* monoclinic ordered Sn0.25Ge0.75Te [Cm], (001) in-plane biaxial strain of +2.4%: PBEsol maximum first-shell bond length around germanium 3.253 angstrom, out-of-plane strain ε_⊥ for the (001) orientation -1.932 %
* orthorhombic GeWO5 [Pmma]: PBE maximum first-shell bond length around germanium 2.009 angstrom
* SnPbGe2Si16 [Pm], +4.5% biaxial strain in the (001) plane: PBE maximum first-shell bond length around germanium 2.513 angstrom, out-of-plane strain ε_⊥ for the (001) orientation -1.582 %
* ZrVSiGe [Pmm2], at 5 GPa: PBEsol maximum first-shell bond length around germanium 3.055 angstrom, volumetric change -3.256 %
* orthorhombic ordered Sn0.2Si0.3Ge0.5 [Imm2]: PBE maximum first-shell bond length around germanium 2.676 angstrom
* monoclinic SiGeN2O [Cc], uniaxial [100] strain of +1%: PBE maximum first-shell bond length around germanium 1.849 angstrom, average transverse strain -0.229 %
* RuGe2 [Cmce], -1% biaxial strain in the (001) plane: r2SCAN maximum first-shell bond length around germanium 3.035 angstrom, out-of-plane strain ε_⊥ for the (001) orientation 1.473 %
* orthorhombic ordered Ge0.5Si0.5O2 [Cmmm], uniaxial [001] strain of +2.4%: PBEsol maximum first-shell bond length around germanium 1.907 angstrom, average transverse strain -0.747 %
* orthorhombic W3GeSi5 [Fmm2]: PBEsol maximum first-shell bond length around germanium 2.658 angstrom
* orthorhombic SnGeSi2O8 [Pmmm], uniaxial [010] strain of +1.5%: PBEsol maximum first-shell bond length around germanium 1.981 angstrom, average transverse strain -0.237 %
* Mo10Ge3Si3 [Fmm2], -2.4% uniaxial strain along [100]: PBE maximum first-shell bond length around germanium 2.798 angstrom, average transverse strain 0.598 %
* monoclinic PtNi3GeSi3 [Pm], uniaxial [001] strain of -1.5%: PBE maximum first-shell bond length around germanium 2.514 angstrom, average transverse strain 0.494 %
* monoclinic ordered GeS0.5Te0.5 [Cm], uniaxial [100] strain of +1.2%: PBE (remark: doubtful: the result may have an error that comes from the set-up or the analysis) maximum first-shell bond length around germanium 3.247 angstrom
* monoclinic PdPtGeSi [Pm], uniaxial [001] strain of -3.6%: r2SCAN maximum first-shell bond length around germanium 2.916 angstrom, average transverse strain 1.271 %
* orthorhombic PtNiGe2 [Pmn21], uniaxial [001] strain of +2%: PBE maximum first-shell bond length around germanium 2.681 angstrom, average transverse strain -0.622 %
* orthorhombic TiTaSiGe [Pmmm], uniaxial [100] strain of +2%: PBE maximum first-shell bond length around germanium 3.014 angstrom, average transverse strain -0.686 %
* monoclinic ordered Sn0.1Si0.4Ge0.5 [Cm], (010) in-plane biaxial strain of +1.2%: PBE maximum first-shell bond length around germanium 2.680 angstrom, out-of-plane strain ε_⊥ for the (010) orientation -0.499 %
* Pt2Ge3 [Pnma]: r2SCAN maximum first-shell bond length around germanium 2.628 angstrom
* monoclinic PtPd3SiGe3 [Pm], (001) in-plane biaxial strain of -2%: PBE maximum first-shell bond length around germanium 2.900 angstrom, out-of-plane strain ε_⊥ for the (001) orientation 2.228 %
* monoclinic PdNiGeSi [Pm], uniaxial [100] strain of +1.6%: PBEsol maximum first-shell bond length around germanium 2.795 angstrom, average transverse strain -0.780 %
* monoclinic ordered Ge1.5Si1.5N4 [C2], uniaxial [001] strain of -1%: PBEsol maximum first-shell bond length around germanium 1.862 angstrom, average transverse strain 0.353 %
* monoclinic SnGeSeTe [Pm], at 1 GPa: rev-vdW-DF2 maximum first-shell bond length around germanium 2.793 angstrom, volumetric change -3.266 %
* ZrTiGe2 [Amm2], -0.75% uniaxial strain along [100]: PBE maximum first-shell bond length around germanium 3.266 angstrom, average transverse strain 0.331 %
* Sn3GeSi2N8 [Pm], +1.5% biaxial strain in the (100) plane: r2SCAN maximum first-shell bond length around germanium 1.891 angstrom, out-of-plane strain ε_⊥ for the (100) orientation -1.165 %
* orthorhombic SnSi3CGe3 [Amm2], uniaxial [010] strain of -1%: PBEsol maximum first-shell bond length around germanium 2.653 angstrom
* monoclinic IrCoGeSi [P21], uniaxial [100] strain of -0.75%: PBE maximum first-shell bond length around germanium 3.000 angstrom, average transverse strain 0.284 %
* Sn2Ge3Te5 [C2/m], +1% biaxial strain in the (001) plane: PBEsol maximum first-shell bond length around germanium 3.036 angstrom, out-of-plane strain ε_⊥ for the (001) orientation -0.607 %
* monoclinic ordered NiGe0.25Si0.75 [P21], at 6 GPa: PBEsol maximum first-shell bond length around germanium 2.688 angstrom, volumetric change -3.124 %
* orthorhombic ordered Sn0.125Si0.375Ge0.5 [Amm2]: PBE maximum first-shell bond length around germanium 2.611 angstrom
* orthorhombic ordered Sn0.25Ge0.75O2 [Pmmm]: PBE maximum first-shell bond length around germanium 2.001 angstrom
* orthorhombic Si2GeO6 [C222], (001) in-plane biaxial strain of -1.6%: PBEsol maximum first-shell bond length around germanium 1.728 angstrom, out-of-plane strain ε_⊥ for the (001) orientation 1.964 %
* monoclinic ordered GeS0.125Se0.875 [Pm], (001) in-plane biaxial strain of +1.5%: rev-vdW-DF2 maximum first-shell bond length around germanium 2.621 angstrom, out-of-plane strain ε_⊥ for the (001) orientation -0.564 %